Simulation summary

(110) Pd$_3$Se surface [No. 63], 4.5 Å film by r2SCAN+SOC -> work function 4.6 eV
(100) SrCd$_2$Ge$_2$ surface [No. 139], 4.5 Å film by HISS -> work function 3.3 eV
SrAuBi [P63mc], (11-20) surface, 12.1 Å film by DFT-LDA -> work function 3.4 eV
(100) HfSbTe surface [No. 71], 9.6 Å film by r2SCAN+rVV10 -> work function 4.3 eV